Computed values

DFT-PBEsol run on Bi6SeS2Te6, two-dimensional structure (remark: doubtful: the cell and its end members may not have kept one structure) finished: enthalpy of mixing from the two-dimensional end members Bi2SeTe2 and Bi2STe2 of the same structure type = 2.361 meV per atom